According to r2SCAN+D3(BJ), ZrTiTe4 (P2/m) (+2% uniaxial strain along [001], other dimensions held) has a mean distance to the nearest neighbour of 2.815 Å, a shortest distance from Ti to its first shell of neighbours of 2.790 Å and a longest distance from Ti to its first shell of neighbours of 2.815 Å.